Calculated properties

DFT (PBEsol) predicts that Pt2Cu2Te3S (I4/mmm) (remark: doubtful: the cell and its end members may not have kept one structure) has an enthalpy of mixing ΔH_mix from the P4/mmm end members PtCuTe₂ and PtCuS₂ of 61.57 meV per atom.